Computed values

crystal & space group & system & theory & fault-induced potential step ΔV (electron potential energy), crossing towards the cation face [eV] \\
\hline
cubic Ga1 Sb1 & F$\bar{4}$3m, No. 216 & coherent twin boundary on (111), a rotation twin & LDA on r2SCAN geometries & -0.010 \\